- Au2In [Cmcm]: HSE12 calculated energy gap 0.00 eV
- cesium rubidium iridium oxide Cs2RbIrO6 [Fm-3m, #225]: BLYP calculated energy gap 0.66 eV